Computed values

## C17H12BrClN2O (#2)
r2SCAN+rVV10 results
Bader partial charge averaged over C sites: 0.12 e
Bader partial charge averaged over H sites: 0.08 e
Bader partial charge averaged over O sites: -1.18 e
Bader partial charge averaged over N sites: -0.74 e
Bader partial charge averaged over Br sites: -0.09 e
Bader partial charge averaged over Cl sites: -0.25 e

## GaMn3Ti4 (#47)
DFT (r2SCAN) results
Bader partial charge averaged over Ti sites: 1.09 e
Bader partial charge averaged over Mn sites: -1.06 e
Bader partial charge averaged over Ga sites: -1.17 e

## Ga2AuCs (#63)
DFT (r2SCAN) results
Bader partial charge averaged over Cs sites: 0.69 e
Bader partial charge averaged over Au sites: -1.04 e
Bader partial charge averaged over Ga sites: 0.17 e

## TlAgSO4 (P63)
DFT (r2SCAN) results
Bader partial charge averaged over Tl sites: 0.87 e
Bader partial charge averaged over Ag sites: 0.73 e
Bader partial charge averaged over S sites: 4.03 e
Bader partial charge averaged over O sites: -1.41 e

## Ga2Ba (#74)
DFT (r2SCAN) results
Bader partial charge averaged over Ba sites: 1.13 e
Bader partial charge averaged over Ga sites: -0.57 e

## Ag4Au3Sn2 (C2/m)
DFT (r2SCAN) results
Bader partial charge averaged over Ag sites: 0.10 e
Bader partial charge averaged over Au sites: -0.49 e
Bader partial charge averaged over Sn sites: 0.54 e

## CrV2P3O12 (#15)
r2SCAN+U results
Bader partial charge averaged over Cr sites: 1.98 e
Bader partial charge averaged over V sites: 2.06 e
Bader partial charge averaged over P sites: 3.90 e
Bader partial charge averaged over O sites: -1.48 e

## CuNaCs2F6 (#225)
DFT (r2SCAN) results
Bader partial charge averaged over Cs sites: 0.92 e
Bader partial charge averaged over Na sites: 0.92 e
Bader partial charge averaged over Cu sites: 1.74 e
Bader partial charge averaged over F sites: -0.75 e

## Ag4Mg2Sr (#139)
DFT (r2SCAN) results
Bader partial charge averaged over Sr sites: 1.39 e
Bader partial charge averaged over Mg sites: 1.46 e
Bader partial charge averaged over Ag sites: -1.07 e

## C6H3F3 (#15)
r2SCAN+rVV10 results
Bader partial charge averaged over C sites: 0.29 e
Bader partial charge averaged over H sites: 0.10 e
Bader partial charge averaged over F sites: -0.68 e

## LiSn (P2/m)
DFT (r2SCAN) results
Bader partial charge averaged over Li sites: 0.87 e
Bader partial charge averaged over Sn sites: -0.87 e

## Ca2Pd5Au2In (P4/mbm)
DFT (r2SCAN) results
Bader partial charge averaged over Ca sites: 1.43 e
Bader partial charge averaged over Pd sites: -0.44 e
Bader partial charge averaged over Au sites: -0.61 e
Bader partial charge averaged over In sites: 0.54 e